## delafossite copper indium oxide(11$\bar{2}$0) slab (R$\bar{3}$m), t$_{film}$ = 9.9 Å
r²SCANh results
ionization energy: 4.94 eV

## orthorhombic tantala(010) slab (Pmmn), t$_{film}$ = 6.6 Å
DFT (PBEsol) results
ionization energy: 5.62 eV

## orthorhombic ordered Sn$_{0.25}$Si$_{0.75}$(010) slab (Fmm2), H-terminated 9.6 Å slab
DFT (PBE) results
ionization energy: 4.54 eV

## monoclinic ScInO$_3$(100) slab (C2/m), t$_{film}$ = 11.5 Å
DFT-LDA results
ionization energy: 7.05 eV

## CaZnF4 (I41/a), (001) surface, 5.5 Å film
HSE06@PBE results
ionization energy: 10.17 eV

## 3R-MoSSe, two-dimensional structure, 1-layer
DFT-LDA results
remark: doubtful
ionization energy: 6.12 eV

## SiO2 (I-4), (110) surface, 6.3 Å film
DFT-LDA results
ionization energy: 8.40 eV
experiment: SiO2 (amorphous): ionisation energy 9.4 eV

## LaYO3 (P3m1), (11-20) surface, 9.5 Å film
HSE06@PBE results
ionization energy: 5.27 eV